DFT results

CaLa5Ga3 (space group P63/mcm, #193) by r2SCAN => ΔHf -0.47 eV atom⁻¹